| Formula | Space group | Case | Method | Remark | Principal ⁷³Ge hyperfine value (smallest in size) [MHz] | Principal ⁷³Ge hyperfine value (middle in size) [MHz] | Principal ⁷³Ge hyperfine value (largest in size) [MHz] |
|---|---|---|---|---|---|---|---|
| zinc-blende SiGe | #216 | P-Sb pair (PGe–SbSi), an ordered alloy, charge +1, spin 1/2, about C3v symmetry, nucleus: Ge with 4 Si at 2.39 to 2.40 Å, 8.19 Å from the atom with the most spin, mean of 3 alike | hybrid DFT (HSE06) | the isotropic part lacks core polarization | -11.3 | -11.5 | -13.1 |